Simulation summary

bulk ZrF4 (C2/c), etch reaction ZrF4(s) + 4 HCOOH(g) → Zr(HCOO)4(g) + 4 HF(g)
functional: HSE06-D3(BJ)//r²SCAN+rVV10
remark: only r2SCAN+rVV10 has a lab check's verdict
overall reaction energy per atom removed: 3.17 eV

slab model of the orthorhombic Pca21 HfO2 (110) surface (free-standing, 10 cation layers), bulk polarization along c, pristine surfaces
functional: r²SCAN+rVV10
remark: not checked against measurements
surface energy (mean of both faces): 2.08 J/m2
energy relative to the bulk monoclinic (P21/c) phase: 517.9 meV per cation
energy of the crystal that it was cut from relative to the bulk monoclinic (P21/c) phase: 44.8 meV per cation
magnitude of the difference between its faces' vacuum levels: 0.01 eV

gas-phase ion-pair formation e⁻ + RuCp2 → RuCp⁺ + Cp⁻ + e⁻
functional: ωB97M-V//ωB97X-D3(BJ)
remark: not checked against measurements
thermochemical threshold energy at 0 K: 9.81 eV

inward diffusion of N at the ferromagnetic Co(0001) surface, 2.1 × 10¹⁴ N atoms/cm², from the preferred adsorption site to the preferred site up to 2.15 Å below the surface
functional: rev-vdW-DF2
overall barrier (without zero-point energy): 1.53 eV
zero-point correction to the barrier: 0 eV
rate prefactor (300 °C): 6.3e+12 s⁻¹